[PET-MAD-S 1.6 (machine-learned potential)] Ta3WTiC5 [Imm2, orthorhombic]: minimum optical phonon frequency ω_min at the Γ point (imaginary modes negative) = -57.60 cm-1